{"formula": "Nb3Ta", "sg": "Fm-3m", "xc": "PBEsol", "unit-cell edge length a [Å]": 6.546, "theoretical density [g cm⁻³]": 10.89, "mean NN distance [Å]": 2.834, "shortest Nb–X distance (X in the first shell) [Å]": 2.834, "maximum distance from Nb to its first-shell neighbors [Å]": 2.834}
{"formula": "Zn2MgTe3", "sg": "Imm2", "xc": "r2SCAN", "unit-cell edge length a [Å]": 4.393, "length of lattice vector b [Å]": 13.22, "unit cell dimension c [Å]": 6.252, "theoretical density [g cm⁻³]": 4.918, "mean NN distance [Å]": 2.671, "shortest Mg–X distance (X in the first shell) [Å]": 2.771}
{"formula": "Cs3Rb2Br2I3", "sg": "I4/mmm", "xc": "PBEsol", "unit-cell edge length a [Å]": 5.193, "unit cell dimension c [Å]": 36.72, "theoretical density [g cm⁻³]": 3.723, "mean NN distance [Å]": 3.591, "shortest Rb–X distance (X in the first shell) [Å]": 3.508, "maximum distance from Rb to its first-shell neighbors [Å]": 3.792}
{"formula": "A15 GaMo3", "sg": "Pm-3n", "xc": "PBE", "unit-cell edge length a [Å]": 4.963, "theoretical density [g cm⁻³]": 9.713, "mean NN distance [Å]": 2.555, "shortest Ga–X distance (X in the first shell) [Å]": 2.774, "maximum distance from Ga to its first-shell neighbors [Å]": 2.774, "observed": "a = 4.943 Å (β-W type)"}